First-principles data

diamond cubic Si (Fd-3m), Au on Si's site next to N on Si's site, charge -1, spin 1/2, about Cs symmetry, nucleus: Si with 4 Si at 2.36 to 2.37 Å, 5.9 Å from the atom with the most spin, mean of 2 alike; DD-PBE0 on HSE06 geometries (remark: the isotropic part lacks core polarization); isotropic ²⁹Si hyperfine coupling a -31.5 MHz; axial ²⁹Si hyperfine coupling b (A∥ = a + 2b) -4.01 MHz